Computed values

Q: What does Boltzmann equation in r2SCAN give for monoclinic ZrO₂ (P2₁/c, monoclinic)?
A: The coherence fraction κC/(κP + κC) at 300 K from r2SCAN BTE calculations is 4.36 %, the max/min LTC anisotropy at 300 K (DFT-r2SCAN + BTE) is 1.34, the 300 K lattice thermal conductivity (LTC) in the lowest-κ direction from r2SCAN Boltzmann transport calculations is 8.70 W/(m·K), the r2SCAN Boltzmann-equation mean phonon linewidth relative to frequency at 300 K is 1.59 %, the Tr(κL)/3 at 300 K from DFT (r2SCAN) and the Boltzmann transport equation is 10.27 W/(m·K) and the r2SCAN orientationally averaged lattice thermal conductivity κ_lat for 20 nm grains at 300 K is 5.14 W/(m·K).
In the lab, it shows a thermal conductivity of 7.1 W/(m K) (monoclinic, ceramic, 298 K).

Q: What does Boltzmann equation in r2SCAN give for alpha-Sr₂V₂O₇?
A: The coherence fraction κC/(κP + κC) at 300 K from r2SCAN BTE calculations is 42.01 % and the mean relative phonon linewidth at 300 K (r2SCAN) is 3.9 %.

Task: estimate the Boltzmann equation in r2SCAN+rVV10 result for MgS (F4̄3m, cubic).
Answer: coherence fraction κC/(κP + κC) at 300 K from r2SCAN BTE calculations 0.47 %, max/min LTC anisotropy at 300 K (DFT-r2SCAN + BTE) 1.00, 300 K lattice thermal conductivity (LTC) in the lowest-κ direction from r2SCAN Boltzmann transport calculations 41.91 W/(m·K), r2SCAN Boltzmann-equation mean phonon linewidth relative to frequency at 300 K 0.66 % and isotropically averaged lattice contribution to the thermal conductivity at 300 K (vdW-corrected r2SCAN) 41.9 W/(m·K)

Task: estimate the Boltzmann equation in r2SCAN result for MgCdGe₂P₄ (I4̄, tetragonal).
Answer: coherence fraction κC/(κP + κC) at 300 K from r2SCAN BTE calculations 0.54 %, max/min LTC anisotropy at 300 K (DFT-r2SCAN + BTE) 1.05, 300 K lattice thermal conductivity (LTC) in the lowest-κ direction from r2SCAN Boltzmann transport calculations 13.06 W/(m·K), r2SCAN Boltzmann-equation mean phonon linewidth relative to frequency at 300 K 0.73 % and Tr(κL)/3 (r2SCAN, T = 300 K) 13.5 W/(m·K)